MoLaO4F in C2/m | r2SCAN | gap slope with pressure: -3.3 meV/GPa | theoretical gap slope with log volume: 0.20 eV | hydrostatic bulk modulus: 62.1 GPa
Tl2KRb3I6 in C2/m | r²SCAN+rVV10 | electron mass (along a): 0.44 m_e | electron mass (along b): 0.45 m_e | electron mass (normal to the ab plane): 1.6 m_e